{"formula": "perovskite CaTiO3 with 1 C for Ti in 8 formula units", "case": "stress-free, space group P1, pseudocubic axes a ≤ b ≤ c", "xc": "DFT-PBEsol", "remark": "not checked against measurements; the cell is polar, so this may be a frozen ferroelectric's response; includes local shifts around the defects", "ionic polarization from formal charges [μC/cm²]": 27.0}
{"formula": "rutile TiO2 with 2 Al for Ti and 1 O vacancy in 8 formula units", "case": "lowest arrangement found, (101) film clamped to the lattice of RuO2, space group P1, the ideal rutile cell's axes", "xc": "r2SCAN+rVV10", "remark": "not checked against measurements; the film keeps a shear from its dopants' order; undoped rutile TiO2 comes out much too soft; includes local shifts around the defects", "ionic polarization from formal charges [μC/cm²]": 11.8}
{"formula": "(La + P)-doped rutile TiO2 (16-f.u. cell, Ti sites substituted with 1 La and 1 P)", "case": "lowest-energy arrangement identified, zero stress, space group P1, ideal rutile cell setting with a ≤ b", "xc": "DFT-PBEsol", "remark": "not checked against measurements; the rutile cell is partly reconstructed; the rutile cell can't hold a distortion that may lower it; the cell is polar, so this may be a frozen ferroelectric's response; undoped rutile TiO2 comes out much too soft; includes local shifts around the defects", "ionic polarization from formal charges [μC/cm²]": 36.8}